Simulation summary

an O vacancy with added Cl near the interface of amorphous Al2O3 on amorphous InGaZnO4 (6.4 Å into the amorphous InGaZnO4 from interface 1) was studied in TASK (remark: one site in one model; the glass itself may hold the carrier; includes a wider rearrangement of the stack; the same calculation in HSE06 missed its lab check), where its E(+3/+1) − EV, with EV of amorphous InGaZnO4 equals 0.07 eV.